Simulation summary

Formula	Symmetry	System	Method	Remark	Result
Ag2CuRu	P4mm	-	GGA-PBEsol	-	volume 14.5 Å³/atom
hexagonal Nb6As5P	P-62m	-	SCAN	-	computed band gap 0.00 eV
monoclinic CsRbK2O4	C2	-	GGA-PBEsol	-	mean electron mass 0.97 m_e
cubic BaSrCrTaO6	F-43m	under 6 GPa	HSE12	not the ground state	lowest optical phonon at the zone centre (negative if imaginary) 84.55 cm⁻¹
tetragonal Sr2Ag2SeTeF2	P4mm	-	AM05	-	computed smallest direct gap 1.170 eV
InSbTe4	C2/m	-	GGA-PBEsol	-	bulk modulus 54 GPa
Sr2Pd3Ge	R-3m	-	HSE	-	lowest optical phonon at the zone centre (negative if imaginary) 76.78 cm⁻¹
ScGa2Al2N5	R3m	-0.5% biaxial strain in the (0001) plane	TASK	-	computed band gap 3.73 eV
monoclinic Nb2ZnCl6	C2/m	keeping the Nb2CdCl6 lattice	HSE06+D3(BJ)	-	computed band gap 0.00 eV
Ta4Nb2V	Cmmm	-	r²SCAN	-	energy of formation 0.08 eV/atom
tetragonal CrAg8	I4/mmm	-	MACE-MPA-0 (machine-learned potential)	-	bulk modulus 87 GPa
tetragonal Ba2ZrTaO6	P4/mmm	-	HSE	doubtful: it includes the strain energy of another functional's geometry	energy of formation -3.16 eV/atom
orthorhombic PtPd	Pmmn	-	HSEsol	-	density of states within about 0.2 eV of the Fermi level 1.132 states/eV per atom; mean Fermi velocity 4.661 10⁵ m/s
monoclinic Zn2Ge2Bi3As	C2	-	HSE	-	volume 29.2 Å³/atom
cubic CaLi2	Fd-3m	-	HSE	-	computed band gap 0.00 eV
Zn2GeSiN4	I-42m	-	r²SCAN	-	energy of formation -0.58 eV/atom